DFT results

Task: estimate the AFQMC result for perovskite potassium zinc trifluoride.
Answer: cohesive energy 3.807 eV atom⁻¹

Q: What does AFQMC give for orthorhombic KNa2H3 (potassium sodium hydride) (Immm)?
A: The cohesive energy is 1.964 eV atom⁻¹.

Q: What does AFQMC give for cadmium(II) telluride (CdTe)?
A: The cohesive energy is 2.294 eV atom⁻¹.
As measured, it has a cohesive energy of 2.06 eV per atom (heats of formation).

Q: What does AFQMC give for tetragonal SrMgS2 (strontium magnesium sulfide) (P4/mmm)?
A: The cohesive energy is 4.214 eV atom⁻¹.

Q: What does AFQMC give for CaSiN2 (I-42d)?
A: The cohesive energy is 5.471 eV atom⁻¹.

Task: estimate the AFQMC result for trigonal ordered LiBa0.5Ca0.5P (P-3m1).
Answer: cohesive energy 3.436 eV atom⁻¹

Q: What does AFQMC give for tetragonal KCuC2 (potassium copper carbide) (P4/mmm)?
A: The cohesive energy is 4.672 eV atom⁻¹.

Q: What does AFQMC give for hexagonal NaAuC2 (sodium gold carbide) (P-6m2)?
A: The cohesive energy is 4.671 eV atom⁻¹.

Task: estimate the AFQMC result for F (R-3m).
Answer: cohesive energy 0.913 eV atom⁻¹
Experiment gives F (solid) a cohesive energy of 0.84 eV per atom (0 K).

Q: What does AFQMC give for trigonal K2SnH6 (potassium tin hydride) (P-3m1)?
A: The cohesive energy is 2.158 eV atom⁻¹.

Task: estimate the AFQMC result for monoclinic Se2Br (C2/m).
Answer: cohesive energy 2.212 eV atom⁻¹

Q: What does AFQMC give for Cs2H2SeS (Pm)?
A: The cohesive energy is 2.876 eV atom⁻¹.

Task: estimate the AFQMC result for tetragonal ordered NaCl0.5Br0.5 (P-4m2).
Answer: cohesive energy 3.094 eV atom⁻¹

Task: estimate the AFQMC result for Rb2Te5 (C2/m).
Answer: cohesive energy 2.524 eV atom⁻¹

Task: estimate the AFQMC result for rhombohedral CaInSI (R3m).
Answer: cohesive energy 3.636 eV atom⁻¹

Task: estimate the AFQMC result for monoclinic AsS2 (C2/m).
Answer: cohesive energy 3.052 eV atom⁻¹